DFT results

V on Ir's site in amorphous Ir45Ta55, mean over sites by PBEsol on r2SCAN geometries (remark: not checked against measurements; a learned potential made the glass; only 2 sites gave a value; sites were chosen for an easy hop of the host's atom) -> impurity–vacancy binding energy with a neighboring V_Ir (positive values mean attraction) -0.39 eV